Simulation summary

PBEsol run on TlYbS2 in P63/mmc, on the lattice of CsYbS2 finished: elastic constant C33 = 62.45 GPa, elastic constant C44 = 10.27 GPa, Poisson's ratio (Hill average) = 0.245, longitudinal speed of sound in a polycrystal = 2.843 km/s, transverse speed of sound in a polycrystal = 1.653 km/s, elastic Debye temperature = 182.3 K